Simulation summary

At the DFT (LDA) level, a (110)-oriented Cd₂SSe surface in P4/mmm, No. 123 (5.5 Å film) shows a computed lowest direct band-gap energy E_dir of 1.465 eV.

According to HSE06@PBE, a (001)-oriented HfGeO₄ surface in I4₁/a, No. 88 (5.2 Å film) has an ionization potential (IP) of 8.71 eV.

According to DFT-PBE, the (001) surface of V4GaS8 in F-43m (4.9 Å film) has an ionization potential (IP) of 5.25 eV.

At the r2SCAN+D3(BJ) level, an ultrathin sheet of Sb₂S₃ in R3̄m, No. 166 (1 layer) shows an ionization potential (IP) of 5.93 eV.

At the SevenNet-0+D3(BJ) (machine-learned potential) level, a neutral lithium interstitial (Liᵢ) in GeSi₂O₆ in C2, No. 5 (36-atom cell, from the pure elements) shows an energy of formation of -1.27 eV.

At the DFT-r2SCAN level, MgHgIn₄S₈ in F4̄3m, No. 216 shows a reciprocal of the direction-averaged inverse hole effective mass of 1.202 m₀, a polycrystalline shear modulus in the Voigt-Reuss-Hill approximation of 25.17 GPa, a VRH-averaged elastic modulus E of 67.67 GPa, an ω_max(Γ) of the simulation cell of 358.6 cm^-1, a ΔE_mix vs. I41/amd HgIn₂S₄ and I41/amd MgIn₂S₄ of 0.857 meV/atom and a Poisson's ratio from the Hill-averaged bulk and shear moduli of 0.344.

According to DFT (LDA), a neutral scandium antisite on the titanium site (Sc_Ti) in ScTiH₄ in R3̄m, No. 166 (24-atom cell) has an electronic density of states near the Fermi level (within about 0.4 eV) of 0.293 states/eV per atom.

According to DFT (LDA), a thin (112̄0)-oriented layer of KBiS₂ (about 10 Å thick, with Rb for the outermost K) has an EA of 3.24 eV.

At the DFT-PBE level, a (010)-oriented CrB-type ZrNi surface (10.0 Å film) shows a ⟨d_NN⟩ of 2.639 angstrom, a film thickness measured between the outermost atomic centers of 7.630 angstrom and a minimum interatomic distance of 2.601 angstrom.

At the revTPSS level, the (11-20) surface of Sn2SeTe in R-3m (8.7 Å film) shows a computed band gap of 0.58 eV.

According to DFT-PBE, the (110) surface of MoB4 in Immm (12.6 Å film) (remark: doubtful: it includes the strain energy of another functional's geometry) has a surface formation energy of 1.97 J/m^2.

According to DFT-r2SCAN, a (111)-oriented CeB₆ surface in Pm3̄m, No. 221 (4.7 Å film) has a magnetic moment per atom of 0.13 μB/atom.

At the PBE+D3(BJ) level, WMo₂VSO₇ in Cm, No. 8 shows a mean nearest-neighbour (NN) distance of sulfur for a coordination number of 3 of 2.340 angstrom and a mean nearest-neighbour (NN) distance of oxygen for a coordination number of 3 of 2.021 angstrom.

At the DFT-PBEsol level, the (11-20) surface of InGaAsSb in P3m1 (4.4 Å film) shows a computed lowest direct band-gap energy E_dir of 1.615 eV.

According to MACE-MPA-0+D3(BJ) (machine-learned potential), an ultrathin sheet of SnPt₂S₃Se₃ in Cm, No. 8 (1 layer) has an E_f of -0.30 eV atom⁻¹.

At the HSE06@PBE level, MgCdTe₂ in P4̄m2, No. 115 shows a computed largest spacing between adjacent energy levels near the Fermi level of 2.131 eV and a computed E_gap (HOMO-LUMO) of 2.131 eV.

According to DFT-PBE, SnGeO4 in I41/a has a volume per atom of 10.8 Å³/atom.

According to DFT-PBEsol, the (11-20) surface of GaAlBi2 in P3m1 (8.9 Å film) has an EA of 3.84 eV.

At the PET-OMat-S (machine-learned potential) level, Fe2CoNi3 in C2 shows a lowest Γ-point phonon frequency excluding acoustic modes (imaginary reported as negative) of 134.1 cm^-1.

At the GFN1-xTB (tight binding) level, the neutral tin vacancy (V_Sn) in SnGe₇ in Pmm2, No. 25 (32-atom cell) shows an electronic density of states near the Fermi level (within about 0.4 eV) of 0.291 states/eV per atom.

According to DFT-PBE, a (112̄0)-oriented NiAl₂ surface in P3̄m1, No. 164 (7.0 Å film) has an electronic density of states near the Fermi level (within about 0.2 eV) of 0.574 states/eV per atom.

According to PBE+D3, an ultrathin sheet of In₃Sb₃Se₄S₂Te₃ (remark: doubtful: it includes the strain energy of another functional's geometry) has an enthalpy of mixing from the two-dimensional end members InSbSe₂Te and InSbS₂Te of the same structure type of 2.006 meV/atom.

At the DFT-PBEsol level, a (100)-oriented Fe₂SeTe surface in Pmmn, No. 59 (5.8 Å film) shows a surface formation energy of 0.85 J/m^2.

According to MACE-MPA-0 (machine-learned potential), LaBiPb2 in P4/mmm has a bulk modulus K of 50 GPa.